NaLaHfSnO₆ (#82) by r2SCAN meta-GGA (remark: doubtful: the cell and its end members may not have kept one structure) => mixing enthalpy with respect to I4̄2m NaLaHf₂O₆ and I4̄2m NaLaSn₂O₆ -10.85 meV atom⁻¹